| crystal | theory | energy relative to the P1 structure [meV/atom] |
|---|---|---|
| low quartz (SiO₂) | MACE-MPA-0 (machine-learned potential) | -30.42 |